{"formula": "BaBr4", "sg": "P-1", "xc": "r2SCAN+rVV10", "average Bader charge of Ba [e]": 1.58, "average Bader charge of Br [e]": -0.39}
{"formula": "Rb3Rh2O6", "sg": "R-3", "xc": "DFT-r2SCAN", "net magnetic moment μ [μ_B/atom]": 0.3}
{"formula": "C4Er4Ni13", "sg": "Cmmm, #65", "xc": "DFT-r2SCAN", "C11 [GPa]": 296, "C12 [GPa]": 143, "C13 [GPa]": 105, "C22 [GPa]": 277, "C23 [GPa]": 116, "C33 [GPa]": 291}
{"formula": "Ga3Ta", "sg": "Imm2, #44", "xc": "DFT-r2SCAN", "interband contribution to ε2 at 3 eV": 27, "interband contribution to ε2 at 5 eV": 15}